Simulation summary

Crystal, Symmetry, Case, Theory, Remark, Result
the first transition state in the aqueous cleavage of the In-Sb bond of InCl2(H2O)-SbH2 (a cluster model of InSb) by acid hydrolysis with H3O⁺, -, "3 further explicit waters, etchant at 1 mol/L, hydrolysis; at this point: 2 H transfers", B3LYP-D4/C-PCM, -, In(central)–Sb(leaving) bond length 2.767 Å; absolute value of the imaginary frequency 480 cm⁻¹
Mo(110) under a methylated silica monolayer that faces it with 4 methyl groups per Si8O12 cell, -, mimicking a low-k dielectric surface, rev-vdW-DF2, not checked against measurements; an idealized interface, work of adhesion (W_adh) 0.151 J m⁻²
hydroxylated monoclinic HfO₂(001) with 7.6×10¹⁴ cm⁻² bridging OH groups, -, "reaction O-H* + O-Hf(NMe2)3* → (O)2Hf(NMe2)2* + HNMe2 (later ligand exchange; following O-H* + Hf(NMe2)4 → O-Hf(NMe2)3* + HNMe2; the grafted Hf is bonded to two O and one OH of the surface), surface supercell of 1.06 nm²", transition-state theory on ωB97M-V//r²SCAN+rVV10, r2SCAN+rVV10 missed its lab check on barriers, base-10 logarithm of the barrier-crossing rate constant in s⁻¹ at 100 °C 6.8; base-10 logarithm of the barrier-crossing rate constant in s⁻¹ at 200 °C 8.2; base-10 logarithm of the barrier-crossing rate constant in s⁻¹ at 300 °C 9.1; base-10 logarithm of the barrier-crossing rate constant in s⁻¹ at 400 °C 9.7
splitting of chemisorbed SiBr₄ into adsorbed SiBr₃ and a bromine adatom on Si-terminated NbSi₂(101̄2), -, -, harmonic transition-state theory on RPBE//rev-vdW-DF2, "the reactant is unbound in this method, so this means little", log10 of the forward rate constant in s⁻¹ at 200 °C 6.9; log10 of the forward rate constant in s⁻¹ at 300 °C 7.9; log10 of the forward rate constant in s⁻¹ at 400 °C 8.6
EtI adsorbed on amorphous SiO2 with 2.1 OSiMe3 and 2.1 OH per nm², -, "coverage 0.69 per nm², intact", HSE06-D3//r²SCAN+rVV10, "not checked against measurements; distant slab atoms move, so it may depend on the cell's size; one small patch, and a learned potential made the glass; the surface is metastable, as it has a lower form", E_ads (negative for stable adsorption) -0.57 eV
the reactant complex of the gas-phase insertion Ru(CH3)Cp(CO)2 + SiH2 → Ru(SiH2CH3)Cp(CO)2, -, singlet, ωB97X-D3(BJ), -, "entropy difference ΔS vs. free reactants (298 K, 1 bar) -158.7 J/(mol K); Hirshfeld partial charge summed over the first reactant's atoms 0.32 e"
gas-phase dissociative ionization e⁻ + (CH2SiH2)3 → C3H11Si3 (SMILES [CH]1[SiH2]C[SiH2]C[SiH2]1) + H⁺ + 2 e⁻, -, "parent molecule: 1,3,5-trisilacyclohexane", r²SCAN-D4//ωB97X-D3(BJ), not checked against measurements, 0 K thermochemical threshold energy 17.59 eV
WSi2, -, "(110) surface, C11b structure, unreconstructed", RPBE on rescaled PBEsol geometries, not checked against measurements, E_vac − E_F 4.17 eV
V_O near an interface of Hf₀.₅Zr₀.₅O₂/SiO₂/Si(001), -, "0.4 Å into the amorphous SiO2 from interface 3, the second interface of SiO2 with Hf0.5Zr0.5O2, at a site bonded to 1 Hf + 1 Si + 1 Zr", HSE06, one site in one model, "net spin magnetic moment in charge state +1 1 μB; shortest distance between neighbouring atoms across the vacancy, Hf-Zr, charge state +1 3.40 Å; Hirshfeld spin moment of the Zr atom carrying the most spin, charge state +1 0.42 μB"
rhombohedral lithium niobate, R3c, C dopant on an O site, DD-RSH-CAM, -, trap level E_t − E_v (4+/2-) 4.36 eV; trap depth E_c − E_t (4+/2-) 1.93 eV
interstitial H in amorphous In-Ga-Zn oxide (In:Ga:Zn = 4:2:3), -, "charge -1, with H bonded to Zn at 1.67 Å, In at 1.97 Å, and 2.48 Å from the nearest O", r2SCAN, a learned potential made the glass; this method's wavenumbers just missed their lab check, wavenumber of the stiffest harmonic H mode 1375 cm⁻¹; QTAIM charge of H -0.42 e
interstitial oxygen in amorphous InGaZnO₄ quenched at 3 K/ps, -, "peroxide dumbbell when relaxed at charge 0, O–Zn 2.05 Å and O–In 2.24/2.26 Å at one end, O–In 2.13/2.17 Å at the other, ε_F at CBM, vs. ½O₂", HISS, "a learned potential made the glass; not checked against measurements, and a related check on crystals missed; one site in one model", formation energy of the defect in the 0 charge state 0.86 eV
"EtSH adsorbed on hydroxylated α-Al2O3(0001), with 15.3 bridging OH per nm²", -, 0.73 intact molecules per nm², RPA+rSE@PBEsol//r²SCAN+rVV10, not checked against measurements, E_ads (negative for stable adsorption) -0.51 eV
step in which adsorbed CH₂ and adsorbed O react to give adsorbed CH and adsorbed OH on Rh(211), -, -, rev-vdW-DF2, this method missed its lab check, activation barrier from reactants adsorbed at infinite separation 0.91 eV
a-In–Ga–Zn–O with cation ratio In:Ga:Zn = 3:2:1, -, "O atom (of a hydroxyl; neighbours Ga at 1.87 Å (which has 4 O), In at 2.07 Å (6 O); H at 1.019 Å; 1.02 Å from the defect) at interstitial H (charge +1; as a hydroxyl; nearest metals Ga at 2.4 Å, In at 2.6 Å, In at 2.9 Å, In at 2.9 Å and In at 3.1 Å)", LAK ΔSCF on r²SCAN geometries, "a learned potential made the glass; includes a lasting rearrangement of the glass; without the cell's charged background, about 0.2 eV higher per unit of positive charge", "O 1s chemical shift in binding energy, referenced to the average of all O sites in the defect-free film 1.61 eV"
gas-phase reaction CH3CH(OH)CH2NCH2 → CH3CHOH + CH2NCH2, -, -, rev-vdW-DF2//PBE0-D3(BJ), not checked against measurements, ΔH_298K of reaction 293.2 kJ/mol
electron-induced dipolar dissociation of gaseous NbBr₃ into Br⁻ and NbBr₂⁺, -, -, ωB97M-V//ωB97X-D3(BJ), not checked against measurements, 0 K thermochemical threshold energy 8.28 eV
electron-induced dipolar dissociation of gaseous BiH₃ into H⁻ and BiH₂⁺, -, -, r²SCAN-D4//ωB97X-D3(BJ), not checked against measurements, 0 K thermochemical threshold energy 10.12 eV
ion-pair production in the gas phase (e + HC₃N → N⁺ + CHCC⁻ + e), -, parent molecule: cyanoacetylene, r²SCAN-D4//ωB97X-D3(BJ), not checked against measurements; a ground state's spin is unsure, 0 K thermochemical threshold energy 20.86 eV
splitting of chemisorbed SiBr₂Cl₂ into adsorbed SiBrCl₂ and a bromine adatom on Si-terminated Mo₅Si₃(110), -, -, RPBE//rev-vdW-DF2, not checked against measurements, reaction energy with each species adsorbed separately -1.12 eV
hexagonal La2O3, P-3m1, "interstitial Sn, in the lowest form on its migration path", r2SCAN, not checked against measurements, "lowest principal value of the force dipole tensor at defect charge q = 0 (positive when it dilates the crystal) 19.0 eV; intermediate principal elastic dipole component, charge 0 (sign convention: positive = expansive) 29.5 eV; largest eigenvalue of the defect force-dipole tensor at charge 0 (positive when the defect expands the lattice) 34.8 eV"
"single Cs atom on S-deficient freestanding monolayer 1H-NbS₂, one S atom removed from the top surface", -, at the transition state for crossing the sheet, rev-vdW-DF2, -, "z − z_mid, with z_mid the mid-plane of the sheet -0.88 Å; Bader effective charge of Cs, positive for electron loss 0.64 e; m_Hirshfeld(Cs) 0.00 μB; total spin moment of the cell 0 μB; shortest Cs–S interatomic distance 2.84 Å; shortest Cs–Nb interatomic distance 3.08 Å"
the gas-phase dissociation B(GeH3)Cl2⁺ → BCl2 + GeH3⁺, -, -, ωB97M-V//ωB97X-D3(BJ), not checked against measurements, energy of dissociation at 0 K 1.87 eV
activated complex through which SiF₄ and AlH₃ exchange ligands in the gas phase to form SiHF₃ and AlH₂F, -, on the singlet surface, ωB97X-D3(BJ), -, forming Al–F bond length 1.83 Å; forming-bond Al-F Mayer BO 0.56
CH3C(C)C adsorbed on Ir(111), -, -, rev-vdW-DF2, this method missed its lab check, reaction energy of formation from gaseous CH₄ and gaseous H₂ 4.07 eV
gas-phase reaction Mo(cyclo[CH2CHCHCHCHCHCH])(CO)2 + SiF(OH)(OSiH3)2 → MoH(cyclo[CH2CHCHCHCHCHCH])(OSiF(OSiH3)2)(CO)2, -, second reactant: a molecular model of a silanol beside a fluoride; surface modeled: silica, ωB97M-V//ωB97X-D3(BJ), "not checked against measurements; a species has a lower, rearranged form", 298 K reaction enthalpy -98.7 kJ/mol; ΔG of reaction at 100 °C and 1 bar -16.8 kJ/mol; ΔG of reaction at 200 °C and 1 bar 5.8 kJ/mol; ΔG of reaction at 300 °C and 1 bar 28.3 kJ/mol; ΔG of reaction at 400 °C and 1 bar 50.8 kJ/mol
tantalum carbide, Fm3̄m, "tungsten atoms randomly occupying tantalum lattice sites, concentration 24% on the tantalum sublattice, 12.0 per 100 sites overall", PBEsol, -, smallest nearest-neighbour separation between tungsten atoms 2.83 Å; d_min(W–Ta) 2.97 Å; d_min(W–C) 2.08 Å; smallest nearest-neighbour separation between tantalum atoms 3.06 Å; d_min(Ta–C) 2.15 Å; smallest nearest-neighbour separation between carbon atoms 2.96 Å
SiO₂ film on the Si(001) substrate in model 2, -, Si atom (bonded to 1 H at 1.48 Å and 4 O at 1.69 to 1.81 Å; bonded to the added H; 2.6 Å into the amorphous SiO2 from the interface) at interstitial H (charge -1; 3.8 Å into the amorphous SiO2 from the interface) in a stack, r²SCAN ΔSCF on HSE06 geometries, atoms' shifts narrowly missed their lab check; one small model of the interface; the frozen core made Si's shifts 12% too large in test molecules; includes this model's interface dipole, Si 2p XPS chemical shift from the mean binding energy inside the defect-free silicon 2.41 eV
rock-salt scandium monosulfide, Fm3̄m, geometry optimized at the r²SCAN level, PBEsol + Boltzmann transport with a constant relaxation time, the same calculation in r2SCAN missed its lab check on Hall coefficients for a constant mean free path, "ordinary R_H at 295 K (low-field limit, negative if electron-like) -1.76 ×10⁻¹⁰ m³/C"
the gas-phase reaction CHCCHCCF2 → CHCCCCF2 + H, -, -, CCSD(T)//PBE0-D3(BJ), -, ΔH_298K of reaction 347.4 kJ/mol
amorphous In-Zn-O with In:Zn = 1:1, -, "In atom (bonded to 6 O; 3.94 Å from the defect) at an O vacancy (charge 0; the missing O was bonded to 2 In and 3 Zn; nearest metals Zn at 1.7 Å, In at 2.0 Å, Zn at 2.2 Å, Zn at 2.6 Å and In at 2.6 Å)", r2SCAN, not checked against measurements; a learned potential made the glass; with the core hole its sign may differ, initial-state In 1s core-level binding energy shift relative to the In average in the defect-free film 0.04 eV; initial-state In 1s core-level binding energy shift relative to the same atom in the defect-free structure 0.06 eV
amorphous Ga-Zn-O with Ga:Zn = 1:2, -, "O atom (bonded to 1 Ga and 3 Zn; 3.22 Å from the defect) at an O vacancy holding one H (charge -1; as H on metal; the missing O was bonded to 2 Ga and 1 Zn; nearest metals Zn at 1.6 Å, Ga at 1.8 Å, Zn at 3.0 Å, Ga at 3.2 Å and Zn at 3.3 Å)", HSE06 on r²SCAN geometries, "such values missed their lab check; a learned potential made the glass; metals trap two of the electrons, and in HSE06 such forms are almost never as stable as charge +1", ¹⁷O quadrupolar coupling constant C_Q 3.07 MHz